Crystal; System; Functional; Remark; Thermodynamically stable charge state with E_F at the valence band maximum of amorphous InGaZnO₄ [e]; Thermodynamically stable charge state for E_F at the a-InGaZnO₄ CBM [e]
Al substituting for Ga near the a-HfO₂/a-InGaZnO₄ interface; 2.9 angstroms inside the InGaZnO₄ (amorphous) from interface 1; HISS; "one site in one model; shallow levels aren't counted"; 2; 0.00